First-principles data

## InCdRbF$_6$ (Ima2, #46)
r2SCAN results
calculated direct band gap: 4.32 eV

## CuLi$_4$Cl$_5$ (P2/m, #10)
r2SCAN results
magnetic moment: 0.00 μB per atom

## VTaO$_4$ (P2$_1$2$_1$2, #18)
r2SCAN+rVV10 results
cell volume per atom: 10.9 Å³ per atom

## Sn$_2$MnO$_6$ (P4$_2$/mnm, #136)
r2SCAN+U results
ΔH$_f$: -1.89 eV per atom

## magnesium hexafluorozirconate (Imma, #74)
r2SCAN results
cell volume per atom: 19.6 Å³ per atom

## TiMgLi$_2$O$_4$ (P4/nmm, #129)
r2SCAN results
magnetic moment: 0.00 μB per atom

## Na$_2$GeSe$_3$ (Cc, #9)
r2SCAN+rVV10 results
magnetic moment: 0.00 μB per atom

## NbTa$_3$Se$_2$ (P4mm, #99)
r2SCAN+rVV10 results
energy cost of exfoliation per unit area (ΔE$_{exf}$): 34.2 meV/Å²